First-principles data

amorphous InGaZnO$_4$ with a low mass density of 5.24 g cm⁻³, Ga atom (bonded to 4 O at 1.81 to 1.94 Å), melt-quench model no. 7, without defects by LAK on r2SCAN geometries (remark: such values missed their lab check; a learned potential made the glass; the sign means little, as η is near 1) → ⁷¹Ga quadrupole coupling constant (C_Q) 23.0 MHz